RPBE on r2SCAN+rVV10 geometries run on single Na atom on suspended single-layer 1T-ZrS₂ with one V_S in the top face (remark: the same calculation in r2SCAN+rVV10 missed its lab check; a site away from the opening is lower) finished: Eb at the lowest-energy site, relative to the free atom (positive = bound) = 2.06 eV, energy relative to an adatom on the pristine sheet at its deepest site = 0.19 eV
rev-vdW-DF2 on r2SCAN+rVV10 geometries run on one Cr atom on free-standing graphene with a single C vacancy (remark: the same calculation in r2SCAN+rVV10 missed its lab check) finished: Eb at the lowest-energy site, relative to the free atom (positive = bound) = 6.33 eV, energy at the top of the pass-through barrier, relative to the atom far from the sheet = -3.12 eV, energy relative to an adatom on the pristine sheet at its deepest site = -5.92 eV, saddle-point energy for permeation through the sheet, relative to an adatom on the pristine sheet = -2.71 eV
RPBE on r2SCAN+rVV10 geometries run on one Ir atom on free-standing monolayer h-BN with a six-atom hole (one ring) (remark: the same calculation in r2SCAN+rVV10 missed its lab check) finished: Eb at the lowest-energy site, relative to the free atom (positive = bound) = 6.54 eV, energy relative to an adatom on the pristine sheet at its deepest site = -6.30 eV
rev-vdW-DF2 on r2SCAN+rVV10 geometries run on Bi adatom on free-standing graphene with a H-passivated six-atom pore (one ring missing), one H on each of the 6 rim atoms (remark: the same calculation in r2SCAN+rVV10 missed its lab check) finished: Eb at the lowest-energy site, relative to the free atom (positive = bound) = 0.26 eV, energy at the top of the pass-through barrier, relative to the atom far from the sheet = 1.32 eV, energy relative to an adatom on the pristine sheet at its deepest site = -0.07 eV, saddle-point energy for permeation through the sheet, relative to an adatom on the pristine sheet = 1.50 eV
r2SCAN+rVV10 run on single V atom on freestanding pristine monolayer 1T-PtSe₂ (remark: this method missed its lab check) finished: Eb at the lowest-energy site, relative to the free atom (positive = bound) = 4.31 eV, energy at the top of the pass-through barrier, relative to the atom far from the sheet = -2.67 eV, formation energy at the most stable site, referenced to bulk V = 0.60 eV, energy at the through-sheet saddle point with respect to bulk vanadium = 2.24 eV
RPBE on rescaled r2SCAN geometries run on cubic copper (Fm3̄m, #225), Si-F complex formed by replacing two Cu atoms with one Si and one F, 108-site supercell, 3.97 Å apart, on lattice sites 3.57 Å apart, sharing no host neighbours (remark: the same calculation in r2SCAN missed its lab check on indium's pairs in Cu and Ag) finished: Eb (positive if bound) = 0.097 eV
RPBE on r2SCAN+rVV10 geometries run on one Mg atom on a free-standing octahedral (1T) ZrS₂ monolayer missing one S atom from the upper face and a nearest S atom from the lower face (remark: the same calculation in r2SCAN+rVV10 missed its lab check; the empty opening is metastable) finished: Eb at the lowest-energy site, relative to the free atom (positive = bound) = 1.21 eV, energy at the top of the pass-through barrier, relative to the atom far from the sheet = 0.33 eV, energy relative to an adatom on the pristine sheet at its deepest site = 0.25 eV, saddle-point energy for permeation through the sheet, relative to an adatom on the pristine sheet = 1.79 eV
r2SCAN+rVV10 run on one Rh atom on freestanding single-layer graphene hosting a DV(555-777) defect (remark: this method missed its lab check) finished: Eb at the lowest-energy site, relative to the free atom (positive = bound) = 2.84 eV, energy at the top of the pass-through barrier, relative to the atom far from the sheet = 0.50 eV, formation energy at the most stable site, referenced to bulk Rh = 2.95 eV, energy at the through-sheet saddle point with respect to bulk rhodium = 6.29 eV, energy relative to an adatom on the pristine sheet at its deepest site = -1.45 eV, saddle-point energy for permeation through the sheet, relative to an adatom on the pristine sheet = 1.89 eV